DFT results

At the HSE06-D3//r2SCAN+rVV10 level, InMe3 adsorbed on Si(100)-(2×1), with one OH and one H on each dimer, and every OH on the same side of the row (associative (non-dissociative) adsorption at 0.85 nm⁻²) (remark: not checked against measurements) shows an adsorption energy, negative when adsorption is favourable of -0.92 eV.